Calculated properties

compound & case & functional & net spin on the atom (in its Voronoi cell) [electrons] \\
\hline
silicon & Hf in an interstitial position ($\mathrm{Hf_{i}}$), charge +1, spin 3/2, about Td symmetry, nucleus: Si with 4 Si at 2.32 to 2.35 Å, 4.84 Å from the atom with the most spin, mean of 4 alike & r²SCAN on HSE06 geometries & 0.014 \\